Computed values

1. amorphous SiO2 with 4.1 OH per nm², band of the O-C stretch of CH3 bonded to O (mixed with the Si-O stretch of O bonded to Hf and Si; the 3rd highest in wavenumber of 3 such; 2 modes per cell) at the reacting site before the step O-H* + O-Hf(OMe)3* → (O)2Hf(OMe)2* + MeOH (earlier: Hf(OMe)4 monomer binds at O-H and loses OMe as MeOH), 1.5 nm² cell: GGA-PBEsol (remark: not checked against measurements; one small patch, and a learned potential made the glass) surface-normal component of the infrared intensity per cell 330 km/mol